Calculated properties

| Formula | Space group | System | Theory | Remark | Isotropic part of the ¹¹⁵In hyperfine interaction [MHz] | Anisotropic ¹¹⁵In hyperfine interaction constant b (A∥ = a + 2b) [MHz] |
|---|---|---|---|---|---|---|
| c-indium oxide | - | complex of zinc on the indium site and zirconium on the indium site, charge +1, spin 1/2, on the In site with 6 O at a mean 2.19 Å and the In site with 6 O at a mean 2.19 Å, about C1 symmetry, nucleus: In with 6 O at 2.12 to 2.26 Å, 2.26 Å from the atom with the most spin | r2SCAN on HSE06 geometries | the isotropic part lacks core polarization | -60.8 | -2.40 |
| zinc-blende InP | F-43m | C on P's site next to C on P's site, charge +1, spin 1/2, about Cs symmetry, nucleus: In with 3 P at 2.55 to 2.60 Å, with the most spin, mean of 2 alike | DD-PBE0 on HSE06 geometries | this charge is never the stable one; the isotropic part lacks core polarization | 946 | 47.6 |
| InGaZnO4 | P2/m | Li on Zn's site next to Sn on Ga's site, Ga and Zn ordered in rows, charge +1, spin 1/2, about C1 symmetry, nucleus: In with 6 O at 2.15 to 2.24 Å, 4.61 Å from the atom with the most spin | PBEsol on HSE06 geometries | the isotropic part lacks core polarization | -32.3 | 0.76 |